Calculated properties

* wurtzite AlN with Ca on 16.7% of the cation sites and Si on 16.7% of the cation sites, (0001) film at 0% biaxial strain, one quasi-random Al32Ca8Si8N48 cell: LDA (remark: the same calculation in r2SCAN+rVV10 missed its lab check) optical dielectric constant normal to the c-axis 4.82, extraordinary component of the high-frequency dielectric tensor, E ∥ c 4.95